half-Heusler GdPdBi / PBE0 / bulk modulus 85 GPa